Computed values

crystal & symmetry & experimental value & functional & result \\
\hline
Zn$_{2}$V$_{2}$O$_{7}$ (zinc pyrovanadate) & P$\bar{1}$ & - & r2SCAN meta-GGA & ρ$_{calc}$ 4.44 g/cm^3; atomisation energy per atom 5.12 eV per atom \\
Bi2FeMoO7 & Cc & - & r²SCAN+rVV10 & ρ$_{calc}$ 7.69 g/cm^3; energy relative to competing phases 87 meV/atom; atomisation energy per atom 4.92 eV per atom \\
CoPd5Si2 & Pmc21 & - & r2SCAN meta-GGA & ρ$_{calc}$ 9.52 g/cm^3; energy relative to competing phases 90 meV/atom; atomisation energy per atom 4.79 eV per atom; density of states at the Fermi level 0.32 per eV per atom \\
GeMn$_{3}$Te & P4/nmm & - & r²SCAN+rVV10 & ρ$_{calc}$ 5.57 g/cm^3; energy relative to competing phases 47 meV/atom; atomisation energy per atom 3.69 eV per atom \\
CrMo$_{3}$Rh$_{12}$ & P$\bar{6}$m2 & - & r2SCAN meta-GGA & ρ$_{calc}$ 11.76 g/cm^3; atomisation energy per atom 5.58 eV per atom; density of states at the Fermi level 0.82 per eV per atom \\
CrN$_{2}$ (chromium dinitride) & P$\bar{6}$m2 & - & r2SCAN meta-GGA & ρ$_{calc}$ 5.69 g/cm^3; atomisation energy per atom 4.68 eV per atom \\
Ni$_{2}$O$_{8}$Te$_{3}$ & C2/c & - & r²SCAN+U & ρ$_{calc}$ 5.64 g/cm^3; energy relative to competing phases -19 meV/atom \\
TiTa3N6 & Cm & - & r2SCAN meta-GGA & ρ$_{calc}$ 9.49 g/cm^3; atomisation energy per atom 7.08 eV per atom; density of states at the Fermi level 0.098 per eV per atom \\
YbGeN2 & I-42d & - & r²SCAN+rVV10 & ρ$_{calc}$ 8.74 g/cm^3; energy relative to competing phases 99 meV/atom; atomisation energy per atom 4.81 eV per atom \\
CuFeSc2O6 & C2/m & - & r²SCAN+U & ρ$_{calc}$ 4.64 g/cm^3; energy relative to competing phases 11 meV/atom \\
MoNi3As3 & C2/m & - & r²SCAN+rVV10 & ρ$_{calc}$ 8.45 g/cm^3; energy relative to competing phases 104 meV/atom; atomisation energy per atom 4.49 eV per atom; density of states at the Fermi level 0.53 per eV per atom \\
Hf3AlN & Cmcm & Hf3AlN (phase not stated): density 11.2 g/cm³ (ceramic) & SCAN & ρ$_{calc}$ 11.69 g/cm^3; density of states at the Fermi level 0.47 per eV per atom \\